At the HSE06-D3(BJ) level, the band of the antisymmetric Al-N stretch of N bonded to three Al and Hf (mixed with the Hf-N stretch of N bonded to three Al and Hf; the highest in wavenumber of 3 such; one mode per cell) at the reacting site after the step Hf(NMe2)4 → Hf(NMe2)3* + NMe2* on bare AlN(10-10) (0.9 nm² cell) (remark: the product may have lower forms) shows a harmonic vibrational wavenumber ν̃ of 788 cm⁻¹.